Calculated properties

r²SCAN+U run on LuPuO4 (#123) finished: net magnetization = 0.50 μ_B/atom